Calculated properties

1. HfCl4 adsorbed on aminated monoclinic HfO2(001), with 3.8 bridging NH2 and 3.8 bridging OH per nm², coverage 0.95 per nm², intact: HSE06-D3//r²SCAN+rVV10 (remark: not checked against measurements; the surface is metastable, as it has a lower form) adsorption energy (negative if bound) -2.65 eV
2. amorphous In-Ga oxide (In:Ga = 2:1), In atom (bonded to 6 O at 2.08 to 2.33 Å), defect-free, quenched sample 1: r²SCAN with semicore states (remark: such values missed their lab check, which had only other elements; a learned potential made the glass) quadrupole coupling C_Q of ¹¹⁵In 106 MHz
3. rearranged form of α-cristobalite SiO2(101) with NH2, recoil ejection of O from the surface, kick along the outward normal to the O atom, which has 2 O-Si bonds to the surface and lies 2.29 Å below the highest atom, 1.63 nm² cell at 0 K, one trajectory after a recoil of 12.33 eV: r²SCAN molecular dynamics rise of the O (at 4.52 fs) 0.54 Å, rise of the O (at 9.71 fs) 1.07 Å, rise of the O (at 15.21 fs) 1.50 Å, rise of the O (at 23.78 fs) 2.02 Å, rise of the O (at 34.28 fs) 2.55 Å, rise of the O (at 44.78 fs) 3.01 Å
4. R3m InGaZnO4 with 25% of the In atoms replaced by Hf (3.1×10²¹ cm⁻³), crystal with separate Ga and Zn layers, periodically repeated neutral dopants, lattice parameters fixed at the undoped r2SCAN values: r2SCAN meta-GGA (remark: not checked against measurements) mean linear lattice strain if the cell were freed 0.374 %, lattice strain along c if the cell were freed 0.450 %, lattice strain perpendicular to c if the cell were freed 0.336 %, linear lattice strain per dopant density 1.22 Å³, computed change in the band gap from the dopants' lattice strain alone -0.045 eV
5. InGaZnO4 (amorphous, low density, 5.24 g/cm³), H atom (neighbours Ga at 1.65 Å (which has 3 O), Ga at 1.84 Å (3 O); nearest O at 2.72 and 2.81 Å) at an O vacancy holding one H (charge +1; as H on metal; the missing O was bonded to 2 Ga and 1 Zn; nearest metals Ga at 1.7 Å, Ga at 1.8 Å, Zn at 3.4 Å, Ga at 3.9 Å and In at 3.9 Å): HSE06 on r²SCAN geometries (remark: such values missed their lab check, which had only other elements; a learned potential made the glass) quadrupole coupling C_Q of ²H 0.086 MHz, field-gradient asymmetry η 0.09
6. H-terminated Si(100)-(2×1) with one H per dimer atom, reaction Si-H* + Ti(NMe2)4 → Si-Ti(NMe2)3* + HNMe2 (ligand exchange on a hydrogen-ended surface), periodic surface cell, 1.18 nm²: rev-vdW-DF2//r²SCAN+rVV10 (remark: not checked against measurements; a lower path may exist) activation barrier (from the adsorbed state) 0.58 eV, transition-state energy (relative to the separated reactants) -0.02 eV, reverse barrier (from the adsorbed products) 0.23 eV, overall barrier (largest rise from any state to a later one, desorption included) 0.58 eV
7. ZrO2 in the polar orthorhombic Pca2_1 structure with Mo replacing 12.5% of the cations and 6.25% of the cation sites left empty for charge compensation, stress-free, one Zr26Mo4O64 SQS, monodomain, 1 = long axis, 3 = polarization direction with fluorite as the nonpolar reference: DFT-LDA (remark: not checked against measurements) elastic constant C44 66 GPa, elastic constant C55 53 GPa, elastic constant C66 89 GPa
8. Pca2₁ HfO2 with 6.25% Ce on the cation sites, (111) film, -2% biaxial strain, one Hf30Ce2O64 SQS: DFT (PBEsol) (remark: not checked against measurements) mean static permittivity (at fixed strain) 22.6, static permittivity normal to the film (at fixed strain) 24.1, mean optical permittivity 5.33, static permittivity along the long axis a (at fixed strain) 20.0, static permittivity along b (at fixed strain) 24.4, static permittivity along the polar axis c (at fixed strain) 23.3